At the HSE06 + Boltzmann transport with a constant mean free path level, Cd2Cu9Ca in P4/mbm (r2SCAN structure) (remark: not checked against measurements) shows a [ρ(B) − ρ(0)]/ρ(0) (orbital, B ⊥ J, mean of three axes, Bλ = 100 T nm) of 9.4 %, a [ρ(B) − ρ(0)]/ρ(0) (orbital, B ⊥ J, mean of three axes, Bλ = 1000 T nm) of 130 %, an orbital LMR at B × MFP = 100 T nm (mean of three axes) of 5.2 % and an orbital LMR at B × MFP = 1000 T nm (mean of three axes) of 49 %.